Computed values

## (100) Au₄Ag₅In surface (C2/m, #12), 14.5 Å thick film
r²SCAN+D3(BJ)-ATM results
DOS within ~0.2 eV of E_F: 0.272 states/eV per atom

## Sr4SnPbS6 (C2)
SevenNet-l3i5 (machine-learned potential) results
volume per atom: 28 Å³/atom

## AgSAsO (P2₁, #4), neutral Ag vacancy (site 2 of 2), relative to the pure elements, supercell of 32 atoms
r²SCAN-L results
remark: doubtful: it includes the strain energy of another functional's geometry
energy of formation: 0.8 eV

## BeSe₈ (P1, #1), middle one of the dopant pairs
r²SCAN+D3(BJ) results
calculated largest eigenvalue gap in the neighborhood of the Fermi level: 0.841 eV
calculated HOMO-LUMO gap: 0.841 eV

## (112̄0) LaNiCuGa surface (R3m, #160), 6.3 Å thick film
r²SCAN results
DOS within ~0.2 eV of E_F: 0.755 states/eV per atom

## GdTaO4 (P2/c), Ir substituting for Ta, 1 in 4
GGA-PBEsol results
net spin magnetization integrated over the cell: 30 μ_B
maximum atom-resolved spin moment: 6.876 μ_B

## YRhInGa4 (P4/mmm), neutral In-on-Rh antisite, 28-atom cell
r²SCAN results
average outward movement of the atoms coordinating the defect site: 0.157 Å
largest displacement of a host atom: 0.157 Å

## TaCuZn2 (P4mm), (110) surface, 5.9 Å film
HSE results
workfunction: 4.3 eV

## MgMnP (P4/nmm), Sn substituting for Mg, 1 in 8
DFT-LDA results
remark: doubtful: it includes the strain energy of another functional's geometry
substitution energy E_sub: 2.8 eV

## SnGe₅ (C222₁, #20), substitutional N impurity at the Ge site (site 2 of 4), substitution level 1/20
r²SCAN results
DOS within ~0.4 eV of E_F: 0.112 states/eV per atom

## Ti2Nb4N3 (Cm), Sb substituting for Nb (site 3 of 3), 1 in 12
r²SCAN+SOC results
remark: doubtful: it includes the strain energy of another functional's geometry
substitution energy E_sub: 3.7 eV

## NiSi2, (311) film, about 15 Å thick, with Al for the outermost Si
GGA-PBEsol results
avg. NN distance r_NN: 2.285 Å
thickness between the outermost atoms: 13.82 Å
nearest-neighbor distance between a substituted site and the rest of the film: 2.384 Å

## Ba₅Ca (Amm2, #38)
HSE results
calculated band-gap energy: 0.0 eV

## TaNi9Sb2 (P4/mmm), W substituting for Ta, 1 in 4
PET-OMat-S (machine-learned potential) results
substitution energy E_sub: 1.4 eV

## (001) ZrFe₄Si₂ surface (P4₂/mnm, #136), 3.7 Å thick film
HSE results
calculated band-gap energy: 0.0 eV

## TiRh3 (Pm-3m), Mn substituting for Ti, 1 in 8
MACE-MPA-0 (machine-learned potential) results
substitution energy E_sub: 2.1 eV